the TiN/o-ZrO₂/TiN stack in short circuit ((001)-oriented Pca2_1 film, Ti-terminated (111) electrodes) (8 cation planes thick, rock-salt TiN strained to fit the film, abrupt single-domain model, polarization counted from cubic fluorite, with 1/2 O removed for each outermost cation at its top interface, polarized away from the top interface) was studied in TASK on r2SCAN+rVV10 geometries (remark: the same calculation in HSE06 missed its lab check), where its Φn (P pointing away from the interface) equals 1.00 eV, its Schottky barrier for electrons ΦBn (P toward the contact) equals 0.67 eV, its Schottky barrier for holes ΦBp (P away from the contact) equals 4.15 eV and its p-type SBH (polarization into the interface) equals 4.48 eV.